r2SCAN run on orthorhombic PdCaO₃ (space group Cmcm) finished: density = 5.76 g/cm^3, energy relative to the most stable decomposition products = 8 meV/atom, E_coh = 4.62 eV/atom
r2SCAN run on cubic Re₂RbO₆ (space group Fd3̄m) finished: density = 6.92 g/cm^3, energy relative to the most stable decomposition products = 94 meV/atom, E_coh = 5.42 eV/atom, density of states at the Fermi level = 0.29 per eV per atom
r²SCAN+rVV10 run on Bi4MnS7 (space group P-3m1) finished: density = 6.26 g/cm^3, energy relative to the most stable decomposition products = 45 meV/atom, E_coh = 3.45 eV/atom
r2SCAN run on monoclinic GeSi₂O₆ (space group C2) finished: density = 3.21 g/cm^3, energy relative to the most stable decomposition products = 29 meV/atom, E_coh = 5.95 eV/atom
PBEsol run on tetragonal VTiC₂ (space group I4₁/amd) finished: density = 5.50 g/cm^3, energy relative to the most stable decomposition products = 33 meV/atom, density of states at the Fermi level = 0.31 per eV per atom
r²SCAN+rVV10 run on rhombohedral Rb₇Na₃Er₄IO₃F₂₁ (space group R3m) finished: density = 4.81 g/cm^3, energy relative to the most stable decomposition products = 43 meV/atom
r2SCAN run on tetragonal CrAl₂MnN₄ (space group I4̄) finished: density = 4.11 g/cm^3, energy relative to the most stable decomposition products = 182 meV/atom, E_coh = 5.13 eV/atom
r2SCAN run on B20 cobalt monosilicide finished: density = 6.88 g/cm^3, energy relative to the most stable decomposition products = -104 meV/atom, E_coh = 5.16 eV/atom, density of states at the Fermi level = 0.14 per eV per atom; vs experiment: density = 6.506 g/cm³ (FeSi type)
r2SCAN run on monoclinic Sn₂In₄Hg₂Mn (space group C2/m) finished: density = 8.22 g/cm^3, energy relative to the most stable decomposition products = 69 meV/atom, E_coh = 2.21 eV/atom, density of states at the Fermi level = 0.40 per eV per atom
r2SCAN run on trigonal bismuth oxytelluride (space group P3̄m1) finished: density = 9.08 g/cm^3, energy relative to the most stable decomposition products = 110 meV/atom, E_coh = 3.35 eV/atom
r²SCAN+rVV10 run on rhombohedral Rh₃AlCo₂S₈ (space group R3̄m) finished: density = 4.99 g/cm^3, energy relative to the most stable decomposition products = -11 meV/atom, E_coh = 4.72 eV/atom
r²SCAN+rVV10 run on tetragonal AlLaN₂ (space group I4̄2d) finished: density = 5.77 g/cm^3, energy relative to the most stable decomposition products = 170 meV/atom, E_coh = 5.88 eV/atom
r²SCAN+rVV10 run on cubic IrSi₂ (space group Fm3̄m) finished: density = 9.07 g/cm^3, energy relative to the most stable decomposition products = 62 meV/atom, E_coh = 6.27 eV/atom, density of states at the Fermi level = 0.30 per eV per atom
r2SCAN run on monoclinic mercury(II) sulfide (space group C2/c) finished: density = 7.45 g/cm^3, energy relative to the most stable decomposition products = 24 meV/atom, E_coh = 1.93 eV/atom; vs experiment: HgS (phase not stated): density = 8.1 g/cm³ (given as specific gravity), cohesive energy = 398.3 kJ/mol (enthalpy of atomisation at 298.15 K)
r2SCAN run on Sr7Pb2Be6Ti8O31 (space group C2) finished: density = 5.39 g/cm^3, energy relative to the most stable decomposition products = 38 meV/atom, E_coh = 6.23 eV/atom
r2SCAN run on Zr3Ta2Sn3 (space group P63/mcm) finished: density = 9.70 g/cm^3, energy relative to the most stable decomposition products = 45 meV/atom, E_coh = 5.77 eV/atom, density of states at the Fermi level = 0.64 per eV per atom
PBEsol run on trigonal Be₁₂SiB₆ (space group P3m1) finished: density = 2.24 g/cm^3, density of states at the Fermi level = 0.12 per eV per atom
r2SCAN run on tetragonal BiNaSiS₄ (space group P4/nnc) finished: density = 3.37 g/cm^3, energy relative to the most stable decomposition products = 80 meV/atom, E_coh = 3.59 eV/atom
rev-vdW-DF2 run on trigonal Y₃Ge₂C₁₂ (space group P3̄m1) finished: density = 4.15 g/cm^3, energy relative to the most stable decomposition products = 20 meV/atom, density of states at the Fermi level = 0.14 per eV per atom
r²SCAN+rVV10 run on Mg4SbBr5 (space group I41/amd) finished: density = 3.89 g/cm^3, energy relative to the most stable decomposition products = 98 meV/atom, E_coh = 3.05 eV/atom
r2SCAN run on hexagonal Be₃ZnSe₄ (space group P6₃mc) finished: density = 4.58 g/cm^3, energy relative to the most stable decomposition products = 23 meV/atom, E_coh = 3.77 eV/atom
r²SCAN+rVV10 run on tetragonal ScAsSe₃ (space group I4/m) finished: density = 4.05 g/cm^3, E_coh = 4.04 eV/atom
r2SCAN run on tetragonal TiHgCu₂Se₄ (space group P4̄2m) finished: density = 5.71 g/cm^3, energy relative to the most stable decomposition products = -21 meV/atom, E_coh = 3.54 eV/atom
PBEsol run on tetragonal Mo₅Nb₆Hf (space group P4/mmm) finished: density = 10.03 g/cm^3, density of states at the Fermi level = 0.93 per eV per atom